{"compound": "Ti2ZrHfSi8", "space_group": "Pm, monoclinic", "system": "+0.8% isotropic strain within the (100) plane", "method": "LAK", "near-Fermi-level density of states (DOS, window half-width ≈ 0.4 eV) [states/eV per atom]": 0.257}